Computed values

| crystal | space group | case | theory | bulk modulus B [GPa] |
|---|---|---|---|---|
| CoPtCu$_{6}$ | P$\bar{6}$m2 | keeping the CoPtNi$_{6}$ lattice | DFT-r2SCAN | 242 |
| UMo$_{4}$C$_{4}$ | I4/m | - | DFT-r2SCAN | 231 |